Computed values

Within r²SCAN, Zr6MnAl2 (#189) is found to have a largest spin moment within a sphere of 2.85 μB. Y3OsO7 (#20) was studied in r²SCAN, where its largest spin moment within a sphere equals 1.36 μB, its mean spin splitting in the top 1 eV of filled states equals 0.016 eV, its mean spin splitting in the bottom 1 eV of empty states equals 0.009 eV and its best other order less best altermagnet equals 0.5 meV per magnetic atom. MnAl6Si2 (P-62m) was studied in r²SCAN, where its largest spin moment within a sphere equals 1.72 μB. Sc5Co6Al (#65) was studied in r²SCAN, where its largest spin moment within a sphere equals 1.14 μB. Fe3NiAs2 (#26) was studied in r²SCAN, where its largest spin moment within a sphere equals 2.92 μB and its best other order less best altermagnet equals -50 meV per magnetic atom. Ti3Co4As4 (Pm) was studied in r²SCAN, where its largest spin moment within a sphere equals 1.07 μB. Within r²SCAN, PdAuF5 (#15) is found to have a largest spin moment within a sphere of 0.51 μB. Within r2SCAN+U, natrochalcite NaCu2H3S2O10 is found to have a largest spin moment within a sphere of 0.75 μB, a mean spin splitting in the top 1 eV of filled states of 0.037 eV, a mean spin splitting in the bottom 1 eV of empty states of 0.023 eV and a best other order less best altermagnet of 0.0 meV per magnetic atom. Rb3KU2Se6 (#12) was studied in r2SCAN+rVV10, where its largest spin moment within a sphere equals 1.97 μB. Tl3NpSn2Te6 (#12) was studied in r2SCAN+rVV10, where its largest spin moment within a sphere equals 3.35 μB. Zr5CoBi3 (#193) was studied in r²SCAN, where its largest spin moment within a sphere equals 1.26 μB and its best other order less best altermagnet equals -15 meV per magnetic atom. Ba2TaVS6 (C2/m) was studied in r²SCAN, where its largest spin moment within a sphere equals 1.52 μB. Ta2CoNiIr2Zn2 (#115) was studied in r²SCAN, where its largest spin moment within a sphere equals 1.58 μB. PdCrTe3 (R-3) was studied in r²SCAN, where its largest spin moment within a sphere equals 3.19 μB. C22H20Mn2N4O12P2 (#2) was studied in r2SCAN+rVV10, where its largest spin moment within a sphere equals 4.11 μB. RuRh2Pt6 (#12) was studied in r²SCAN, where its largest spin moment within a sphere equals 1.01 μB. Within r²SCAN, MnFeAl2 (#47) is found to have a largest spin moment within a sphere of 3.29 μB. Within r2SCAN+U, NaCo(SO4)F·2H2O (#11) is found to have a largest spin moment within a sphere of 2.61 μB and a best other order less best altermagnet of -9.3 meV per magnetic atom. Mn2GaAl (Pmmm) was studied in r²SCAN, where its largest spin moment within a sphere equals 3.31 μB. Within r2SCAN+U, MgFeTi4O10 (#38) is found to have a largest spin moment within a sphere of 3.40 μB. LiPuCl6 (#162) was studied in r2SCAN+rVV10, where its largest spin moment within a sphere equals 3.27 μB. Within r²SCAN, Lu2CoAl3 (P63/mmc) is found to have a largest spin moment within a sphere of 1.11 μB and a best other order less best altermagnet of -31 meV per magnetic atom. CrFe2GaN (#12) was studied in r²SCAN, where its largest spin moment within a sphere equals 2.40 μB. YbPSe4 (P-1) was studied in r2SCAN+rVV10, where its largest spin moment within a sphere equals 0.59 μB. Within r2SCAN+U, CuZn2F6 (P42/mnm) is found to have a largest spin moment within a sphere of 0.82 μB and a best other order less best altermagnet of -1.4 meV per magnetic atom. Within r²SCAN, Y2Co2Sn (Cmmm) is found to have a largest spin moment within a sphere of 1.62 μB. Within r²SCAN, VMnPd3 (#15) is found to have a largest spin moment within a sphere of 3.99 μB. Within r²SCAN, Sc2Co5ZnSi2 (P4/mbm) is found to have a largest spin moment within a sphere of 1.04 μB, a mean spin splitting in the top 1 eV of filled states of 0.037 eV, a mean spin splitting in the bottom 1 eV of empty states of 0.034 eV, a largest spin polarisation of a current of 35 % and a best other order less best altermagnet of 2.5 meV per magnetic atom. MnPd6Ag (#123) was studied in r²SCAN, where its largest spin moment within a sphere equals 4.18 μB. Within r²SCAN, MnRh5Pt2 (#139) is found to have a largest spin moment within a sphere of 3.64 μB. Within r²SCAN, Y5Co2Ga (#140) is found to have a largest spin moment within a sphere of 1.34 μB and a best other order less best altermagnet of -54 meV per magnetic atom. Within r²SCAN, Gd2Pd2In (#127) is found to have a largest spin moment within a sphere of 7.07 μB and a best other order less best altermagnet of -8.9 meV per magnetic atom.